Formula; Symmetry; Case; Theory; Remark; Result
4H-silicon carbide; -; Mo_C center, 4H polytype, hexagonal (h) C site, charge +2, Mo relaxed off the site, like an interstitial beside a vacancy, no free-carrier scattering, 1e20 defects/cm³, averaged over directions; HSE06 (partly with r²SCAN force constants) + T-matrix and Boltzmann transport; "the same calculation in r2SCAN missed its lab check on dopants that give free carriers; the defect's scattering is probably a little low; from a small supercell, whose images affect the defect strongly"; "κ_L reduction at 300 K 73 %; added lattice thermal resistivity Δ(1/κ_L) at 300 K 5.8 m K/kW"
beta-silicon nitride; -; Zr_Si center, neutral, 1e20 defects/cm³, averaged over directions; r²SCAN + T-matrix and Boltzmann transport; "this method missed its lab check; may not be converged in the phonon mesh; this method makes the pure crystal's conductivity far too high; a defect's relative effect may be much too large"; κ_L reduction at 300 K 67 %
cubic diamond (carbon); -; substitutional vanadium dopant, neutral, 1 unpaired electron, 1e20 defects/cm³; r²SCAN + T-matrix and Boltzmann transport; "this method missed its lab check; leaves out scattering by the defect's spin or reorientation; rough, as its electronic state depends on the k-points"; "κ_L reduction at 300 K 79 %; added lattice thermal resistivity Δ(1/κ_L) at 300 K 1.6 m K/kW"
zinc-blende GaP; F-43m; Mo on Ga's site, charge +1, 2 unpaired electrons, no free-carrier scattering, 1e20 defects/cm³; r²SCAN + T-matrix and Boltzmann transport; "this method missed its lab check on dopants that give free carriers; the defect's scattering is probably a little low; leaves out scattering by the defect's spin or reorientation"; "κ_L reduction at 300 K 38 %; added lattice thermal resistivity Δ(1/κ_L) at 300 K 5.8 m K/kW"
wurtzite zinc oxide; P63mc; As_O center, neutral, 1 unpaired electron, 1e20 defects/cm³, averaged over directions; HSE06 (partly with r²SCAN force constants) + T-matrix and Boltzmann transport; "the same calculation in r2SCAN missed its lab check; leaves out scattering by the defect's spin or reorientation"; "κ_L reduction at 300 K 54 %; added lattice thermal resistivity Δ(1/κ_L) at 300 K 22 m K/kW"
indium gallium zinc oxide (ZnInGaO4); R3m; Co_In center, ordered model, neutral, 1e20 defects/cm³, averaged over directions; HSE06 (partly with r²SCAN force constants) + T-matrix and Boltzmann transport; "the same calculation in r2SCAN missed its lab check; the real, disordered material conducts heat much less well; probably a little high, from the phonon mesh"; "κ_L reduction at 300 K 6.8 %; added lattice thermal resistivity Δ(1/κ_L) at 300 K 2.9 m K/kW"
zinc-blende gallium arsenide; -; Na_Ga center, charge -2, no free-carrier scattering, 1e20 defects/cm³; HSE06 (partly with r²SCAN force constants) + T-matrix and Boltzmann transport; "the same calculation in r2SCAN missed its lab check on dopants that give free carriers; the defect's scattering is probably a little low"; "κ_L reduction at 300 K 55 %; added lattice thermal resistivity Δ(1/κ_L) at 300 K 27 m K/kW"
wurtzite AlN; P63mc; V on Al's site, neutral, 2 unpaired electrons, 1e20 defects/cm³, averaged over directions; r²SCAN + T-matrix and Boltzmann transport; "this method missed its lab check; leaves out scattering by the defect's spin or reorientation"; "κ_L reduction at 300 K 44 %; added lattice thermal resistivity Δ(1/κ_L) at 300 K 2.3 m K/kW"
alpha-gallium nitride; -; Au_Ga center, charge +1, 3 unpaired electrons, no free-carrier scattering, 1e20 defects/cm³, averaged over directions; PBEsol (partly with r²SCAN force constants) + T-matrix and Boltzmann transport; "the same calculation in r2SCAN missed its lab check on dopants that give free carriers; the defect's scattering is probably a little low; leaves out scattering by the defect's spin or reorientation; from a small supercell, whose images affect the defect strongly"; "κ_L reduction at 300 K 62 %; added lattice thermal resistivity Δ(1/κ_L) at 300 K 7.3 m K/kW"